First-principles data

orthorhombic InAg2GeSe4 in Pmn21 by r2SCAN+rVV10 → zz component of the Ge electric-field-gradient tensor in its principal axis system -1.48 ×10²¹ V/m², germanium electric field gradient (EFG) asymmetry parameter 0.02, Ge quadrupolar coupling magnitude 7.02 MHz, highest zero-field quadrupole resonance frequency of the Ge nuclei 1.17 MHz
Bi4MgTe7 in P-3m1 by r2SCAN+rVV10 → ∂Eg/∂p -116 meV/GPa, calculated V(dE_g/dV) 3.37 eV, calculated V(∂Eg^dir/∂V) 3.37 eV, bulk modulus under hydrostatic loading 29.0 GPa
monoclinic CH6N5NaO3 in C2/c by r2SCAN+rVV10 → mean Bader atomic volume of sodium 8.3 Å3, mean Bader atomic volume of carbon 5.5 Å3, mean Bader atomic volume of oxygen 17.8 Å3, mean Bader atomic volume of nitrogen 13.4 Å3, mean Bader atomic volume of hydrogen 2.3 Å3
hexagonal Al3RhCa2 in P63/mmc by r2SCAN meta-GGA → width of the hyperbolic frequency range 0.00 eV, avg. Im ε_inter for λ from 800 to 2500 nm 26